Simulation summary

Ir (#225), randomly distributed Ta_Ir substitutional defects, concentration of 2.9 per 100 host sites
functional: DFT (PBEsol)
typical distance from Ta to the nearest Ta: 4.52 Å
typical distance from Ta to the nearest Ir: 2.69 Å
typical distance from Ir to the nearest Ir: 2.69 Å